Computed values

r2SCAN meta-GGA gives monoclinic SiGe₃O₈ (C2, No. 5) an average volume per atom of 15 A^3/atom.